Task: estimate the PBEsol ΔSCF on r²SCAN geometries result for a Ti atom (bonded to 5 N at 2.05 to 2.16 Å; 2.2 Å from the defect's centre; 4.3 Å into the electrode from the electrode's outer plane) at an N vacancy (4.3 Å into the electrode from the electrode's outer plane) in a stack of amorphous Al2O3 between TiN(001) electrodes with 5.2 more O per nm² (remark: atoms' shifts narrowly missed their lab check; one small model of the interface; the stack has a lower, rebuilt form).
Answer: Ti 2p3/2 core-level binding energy referenced to EF and calibrated against one experimental peak 455.20 eV, shift in the titanium 2p binding energy from its average in the interior of the electrode in the structure without the defect -0.29 eV, initial-state part of ΔEB(Ti 2p) w.r.t. the mean EB of interior electrode sites with the defect absent -0.33 eV and Ti 2p final-state shift vs. the mean peak position in the electrode interior in the absence of the defect 0.04 eV

Task: estimate the PBEsol ΔSCF on r²SCAN+rVV10 geometries result for a surface Ti atom (bonded to 6 Si, and to N of the adsorbate; 0.1 Å below the adsorbate-free surface's top heavy atom) beside adsorbed atomic N on clean (001) face of TiSi2 in the C54 structure (coverage 0.64 per nm²) (remark: its lab check passed, but had no case like this; the thin slab distorts; the surface is metastable, as it has a lower form; its calibration, in a metal, may not carry over).
Answer: Ti 2p3/2 core-level binding energy relative to EF (calibrated against one experimental peak) 453.86 eV

Q: What does r²SCAN ΔSCF give for a Ti atom (bonded to 1 C at 2.20 Å, 2 O at 2.21 to 2.51 Å and 2 Al at 2.64 to 2.93 Å; 0.3 Å outside the electrode's outer plane) in a stack of m-phase HfO2(001) contacted on both sides by Ti3AlC(001) (remark: atoms' shifts narrowly missed their lab check; one small model of the interface; the stack's own moments are left out)?
A: The Ti 2p3/2 core-level binding energy referenced to EF and calibrated against one experimental peak is 454.75 eV and the EB(Ti 2p) − mean EB(Ti 2p, electrode interior) is 0.58 eV.

Task: estimate the PBEsol ΔSCF on r²SCAN+rVV10 geometries result for a surface Ti atom (bonded to 5 N, and to N of the adsorbate; 0.1 Å below the adsorbate-free surface's top heavy atom) beside intact adsorbed aniline on clean TiN(100) (coverage 0.86 per nm²) (remark: its lab check passed, but had no case like this; its calibration, in a metal, may not carry over).
Answer: Ti 2p3/2 core-level binding energy relative to EF (calibrated against one experimental peak) 454.83 eV

Q: What does r²SCAN ΔSCF on r²SCAN+rVV10 geometries give for a Ti atom (in Br3Ti; bonded to 3 Br, and to Ru and 2 Al of the surface) of reacted TiBr4 (split into Br3Ti (on Al and Ru) and Br (on Ru)) on clean RuAl(110) (coverage 1.00 per nm²) (remark: its lab check passed, but had no case like this; its calibration, in a metal, may not carry over; other products may be lower; less sure for a transition metal in a compound)?
A: The Ti 2p3/2 core-level binding energy relative to EF (calibrated against one experimental peak) is 454.57 eV.

Task: estimate the r²SCAN ΔSCF on r²SCAN+rVV10 geometries result for a Ti atom (bonded to 4 Cl, and to Ni of the surface) of intact adsorbed TiCl4 on bare NiAl(110) (coverage 1.08 per nm²) (remark: its lab check passed, but had no case like this; its calibration, in a metal, may not carry over; less sure for a transition metal in a compound).
Answer: Ti 2p3/2 core-level binding energy relative to EF (calibrated against one experimental peak) 455.12 eV

Task: estimate the HSE06 ΔSCF on r²SCAN+rVV10 geometries result for a Ti atom (bonded to 4 Cl, and to O of the surface) of intact adsorbed TiCl4 on Al2O3 (amorphous, 7.2 surface F per nm²) (coverage 0.90 per nm²) (remark: its lab check passed, but had no case like this; one small patch, and a learned potential made the glass; the surface is metastable, as it has a lower form; partly dissociated, with a bond stretched by over 18%; its calibration, in a metal, may not carry over; a bond of the surface opens; less sure, as electrons probably drifted into a level that the hole pulls down; less sure for a transition metal in a compound).
Answer: Ti 2p3/2 BE (vs. E_vac of the adsorbate-free surface, one-point calibration to experiment) 464.34 eV

Q: What does PBEsol ΔSCF on r²SCAN+rVV10 geometries give for a fluorinated rutile TiO2(110) slab with 5.2 singly coordinated and 5.2 bridge-bonded F atoms per nm² of surface (remark: its lab check passed, but had no case like this; one of several forms of this termination; the surface is metastable, as it has a lower form; its calibration, in a metal, may not carry over)?
A: The Ti 2p3/2 core-level binding energy of an interior atom about 5 Å below the surface (relative to vacuum, calibrated against one experimental peak) is 464.52 eV.

Task: estimate the PBEsol ΔSCF on r²SCAN geometries result for a Ti atom (bonded to 1 F at 1.92 Å and 5 N at 2.08 to 2.17 Å; bonded to the added F; in the electrode's outer plane) at F on O's site (1.9 Å into the amorphous HfO2 from the electrode's outer plane) in a stack of TiN(001)/a-HfO2/TiN(001) MIM structure with 5.2 added oxygen atoms per nm² (remark: atoms' shifts narrowly missed their lab check; one small model of the interface; the stack has a lower, rebuilt form).
Answer: Ti 2p3/2 core-level binding energy referenced to EF and calibrated against one experimental peak 456.28 eV, shift in the titanium 2p binding energy from its average in the interior of the electrode in the structure without the defect 0.78 eV, initial-state part of ΔEB(Ti 2p) w.r.t. the mean EB of interior electrode sites with the defect absent 0.78 eV and Ti 2p final-state shift vs. the mean peak position in the electrode interior in the absence of the defect 0.00 eV

Task: estimate the RPBE ΔSCF on r²SCAN+rVV10 geometries result for a Ti atom (in Cl3Ti; bonded to 3 Cl, and to Ru of the surface) of the adsorbed product of the step TiCl4 → TiCl3* + Cl* on bare Ru(0001) surface (coverage 0.99 per nm²) (remark: its lab check passed, but had no case like this; its calibration, in a metal, may not carry over; the product may have lower forms; less sure for a transition metal in a compound).
Answer: Ti 2p3/2 core-level binding energy relative to EF (calibrated against one experimental peak) 454.55 eV

Q: What does PBEsol ΔSCF on r²SCAN+rVV10 geometries give for a surface Ti atom (bonded to 5 C; 0.1 Å below the surface's top heavy atom; one of 13 alike) of clean TiC(100) (remark: its lab check passed, but had no case like this; its calibration, in a metal, may not carry over)?
A: The Ti 2p3/2 core-level binding energy relative to EF (calibrated against one experimental peak) is 454.09 eV.

Task: estimate the RPBE ΔSCF on r²SCAN+rVV10 geometries result for a Ti atom (in C6H18N3Ti; bonded to 3 N, and to 2 O of the surface) of the adsorbed product of the step Ti(NMe2)4 → Ti(NMe2)3* + NMe2* on Mo(110) surface with a 1/2 ML (2×1) oxygen overlayer in threefold sites (coverage 0.89 per nm²) (remark: its lab check passed, but had no case like this; its calibration, in a metal, may not carry over; the product may have lower forms; less sure for a transition metal in a compound).
Answer: Ti 2p3/2 core-level binding energy relative to EF (calibrated against one experimental peak) 455.26 eV